Calculated properties

Mg5 S2 Te4 Zn1 in P3m1, No. 156, +1.2% (0001) biaxial strain; TASK; calculated band gap Eg 3.35 eV
As1 Cu1 S1 in P-3m1, No. 164; HISS+SOC; calculated band gap Eg 0.00 eV
Ga2BP3 in Cmc21; hybrid DFT (HSE06); calculated band gap Eg 1.87 eV
Ca1 O2 S1 Sn1 in P4mm, No. 99; LAK; calculated band gap Eg 1.58 eV
Rh3 Si1 Y2 in R-3m, No. 166; DFT (r2SCAN); calculated band gap Eg 0.00 eV
Ge1 N2 Sr1 in I-42d, No. 122; DFT (r2SCAN); calculated band gap Eg 3.19 eV
As1 Au2 In1 S4 in P1, No. 1; sX-LDA; calculated band gap Eg 1.52 eV
In1 O4 Rh1 in P21/c, No. 14; hybrid DFT (HSE06) (remark: doubtful); calculated band gap Eg 0.46 eV
F1 Na3 Te1 in Pm-3m, No. 221, external pressure of 2 GPa; DFT (PBEsol); calculated band gap Eg 2.43 eV
strontium zirconium trioxide (SrZrO3) in R3c, No. 161, in the CaZrO3 lattice; hybrid DFT (HSE06); calculated band gap Eg 5.58 eV
ordered K1.5Rb0.5GeAs2 in Cm, No. 8; hybrid DFT (HSE06); calculated band gap Eg 1.59 eV
Hg7 S5 Se2 in R3m, No. 160, in the Cd7S5Se2 lattice; HISS; calculated band gap Eg 0.33 eV
In2Ga3AlAs6 in P-4m2; hybrid DFT (HSE06); calculated band gap Eg 1.03 eV
B1 P2 Ru3 Ti3 in P-62m, No. 189; TM; calculated band gap Eg 0.00 eV
ordered Zr0.75Ti0.25O2 in P-43m, No. 215; hybrid DFT (HSE06); calculated band gap Eg 5.17 eV
Nb5Ta in C2/m; hybrid DFT (HSE06); calculated band gap Eg 0.00 eV
ordered In0.6Ga0.2Al0.2As0.4Sb0.6 in Cm, No. 8; DFT (PBEsol); calculated band gap Eg 0.00 eV
β-cristobalite silicon(IV) oxide in I-42d, No. 122, applied [110]–[001] shear of +2.4%; MS2; calculated band gap Eg 6.22 eV; vs lab value: unstrained SiO2 (amorphous, fused silica): band gap = 8.9 eV
AsSCl in P63mc; LC-ωPBE; calculated band gap Eg 6.12 eV
Ga1 Ge1 P1 in P3m1, No. 156; BLYP (remark: doubtful: the gap is so narrow that the bands may be crossed or inverted); calculated band gap Eg 0.02 eV
Cu2CaSiSe4 in I-42m; PBEsol+U+SOC; calculated band gap Eg 1.61 eV
ordered KNaS0.5Te0.5 in P4mm, No. 99; DD-RSH-CAM; calculated band gap Eg 3.57 eV
S4 Sn1 Zr1 in P2/m, No. 10; HSE06+D3(BJ); calculated band gap Eg 0.59 eV
Ba2Rh4Ga2AsP in Amm2; hybrid DFT (HSE06); calculated band gap Eg 0.00 eV